DFT results

With r²SCAN+rVV10, we obtain for Al₂Sn₂O₅ (P2₁, #4) a density of 5.34 g/cm³, an energy above competing phases of 39 meV/atom and a cohesive energy of 5.67 eV/atom.

Calculations on IrWSe₅ (P2₁/c, #14) with r²SCAN+rVV10 yield a magnetic moment of 0.00 μB per atom.

Calculations on Cu₂TaO₄ (P1̄, #2) with r²SCAN+rVV10 yield a largest atomic moment of 0.61 μB, a magnetisation of 0.00 T and a lead of parallel spins over the best other order of -16 meV per magnetic atom.

Calculations on In₄C (P4̄3m, #215) with r2SCAN yield a theoretical band gap of 0.00 eV.

Calculations on ScSn (I4₁/amd, #141) (non-spin-polarized) with r2SCAN yield a formation energy of -0.69 eV per atom.

With AFQMC on cohesion (against r²SCAN+rVV10), we obtain for MgHgSeS (R3m) a correction by AFQMC to the cohesive energy of -0.10 eV per atom.

With r²SCAN+rVV10, we obtain for Bi₂CrS₄ (P2₁/m, #11) a density of 6.15 g/cm³, an energy above competing phases of 61 meV/atom, a cohesive energy of 3.62 eV/atom and a states at Fermi level of 0.06 per eV per atom.

Calculations on Zn3WO5 (P1) with r2SCAN yield a volume of 12.0 Å³ per atom.

With r2SCAN, we obtain for Y₃WN₅ (R3̄m, #166) a magnetic moment of 0.00 μB per atom.

Calculations on V2SiO6 (C2) with r²SCAN+U yield a magnetic moment of 0.00 μB per atom.

Calculations on CuGaMoO₅ (P4/nmm, #129) with r2SCAN yield a density of 4.52 g/cm³, an energy above competing phases of 159 meV/atom and a cohesive energy of 4.96 eV/atom.

Calculations on Sr₂NiO₄ (I4/mmm, #139) with r²SCAN+U yield a formation energy of -2.17 eV per atom.

Calculations on TiGeNbTe₄ (P1̄, #2) with r²SCAN+rVV10 yield a volume of 26.4 Å³ per atom.

With r2SCAN, we obtain for the (011̄8) facet of Mn₃Fe (R3̄m, #166) a work function of 4.17 eV.

With r2SCAN, we obtain for TiV₂O₄ (P3̄m1, #164) a magnetic moment of 0.00 μB per atom.

Calculations on Zn₃HfO₅ (P2₁/c, #14) with r2SCAN yield a density of 7.26 g/cm³, an energy above competing phases of 32 meV/atom and a cohesive energy of 5.10 eV/atom.

Calculations on the (001) facet of BaFe₂Ge₂ (I4/mmm, #139) with r2SCAN yield a work function of 1.27 eV.

With GW (G0W0@r²SCAN), we obtain for ReSi₁₈N₃₀H₁₁ (P1, #1) a theoretical band gap of 4.87 eV.

Calculations on Li₃Y₃SnF₁₆ (P4̄, #81) with HSE06 yield a theoretical band gap of 7.75 eV.

Calculations on CuCdO₂ (I4₁/a, #88) with r2SCAN yield a shear modulus of 46 GPa and a Young's modulus of 124 GPa.

With r2SCAN, we obtain for Fe₃AlIr₂O₉ (P6₃/mcm, #193) (remark: the magnetic order is undecided) a largest atomic moment of 3.59 μB, a magnetisation of 0.37 T and a lead of parallel spins over the best other order of -333 meV per magnetic atom.

Calculations on Fe₃(PO₄)(OH)₆·3H₂O (C2, #5) with r²SCAN+U+rVV10 yield a volume of 8.8 Å³ per atom.

With r²SCAN+DMFT at 600 K, paramagnetic, we obtain for LiV2Mo4N8 (Pbam) (double counting: following, bands: r2scan, kelvin: 600) a paramagnet's gap by DMFT of 0.0 eV and a largest instantaneous local moment along one axis by DMFT of 1.82 μB.

With HSE06, we obtain for MgTcB₄ (Cmmm, #65) a theoretical band gap of 0.00 eV.